Compound  Symmetry  System  Theory  Remark  Result
Bi4P  I4/mmm  -  PBE+D3  doubtful: the k-mesh, or the interpolation on it, may be too coarse  D(E) averaged from about 0.2 eV below to about 0.2 eV above EF 0.564 states/eV per atom
rock-salt niobium nitride  -  1.5 GPa  DFT (PBE)  -  D(E) averaged from about 0.2 eV below to about 0.2 eV above EF 0.494 states/eV per atom; Fermi velocity averaged over the Fermi surface 8.226 10⁵ m/s
hexagonal manganese telluride  -  -4.5% [0001] uniaxial strain, lateral dimensions fixed  PW91  doubtful  D(E) averaged from about 0.2 eV below to about 0.2 eV above EF 0.151 states/eV per atom
L12 Ni3Pt  Pm-3m  -  DFT-LDA  -  D(E) averaged from about 0.2 eV below to about 0.2 eV above EF 1.760 states/eV per atom; spin polarization near the Fermi level -61.91 %; highest spin moment of any atom 0.665 μ_B